Crystal  Space group  Theory  Longitudinal sound velocity v_l (polycrystalline) [km s⁻¹]  Isotropic aggregate V_S [km s⁻¹]  θ_D from elastic constants [K]
Pd2Ni  I4/mmm  DFT-PBEsol  5.209  2.584  364.6
Li3AlGa2O6  C2/m  DFT-PBEsol  7.495  4.403  709.4
Rb2TiBr6  Fm-3m  DFT (r2SCAN)  2.439  1.356  140.7
La6C2BiSb  Fm-3m  DFT-PBEsol  4.080  2.353  259.1
TiRhAs  F-43m  DFT-PBEsol  5.786  2.816  370.1
W3Cr  Fm-3m  SevenNet-l3i5 (machine-learned potential)  4.875  1.938  265.1
Ra2ScSbO6  Fm-3m  PET-MAD-S 1.6 (machine-learned potential)  5.514  3.325  447.4
ordered Ga0.4Al0.6As0.6Sb0.4  Imm2  DFT-PBEsol  4.902  2.779  313.9
Fe3Co3Pt2  Fmmm  DFT-PBEsol  5.208  2.848  412.4
Mg2HgZnSe2S2  C2  WC  4.150  1.887  218.4
Zr6In4AlGa  I4/mmm  DFT-PBEsol  4.802  2.590  315.4
TiFe2Rh  F-43m  PET-OMat-S (machine-learned potential)  5.640  2.816  396.8